| formula | symmetry | functional | net spin magnetisation including spin-orbit coupling [μB per formula unit] |
|---|---|---|---|
| SrZnOsO5 | P-1 | r²SCAN | 0.36 |